First-principles data

Within SCAN, CaGaIr2Y (Imm2) (remark: doubtful: it includes the strain energy of another functional's geometry) is found to have a formation energy per atom of -0.84 eV per atom.